GGA-PBEsol predicts that the cesium indium bromide CsInBr3 (R-3, No. 148) has a hole mass (harmonic mean over directions) of 0.511 m_e.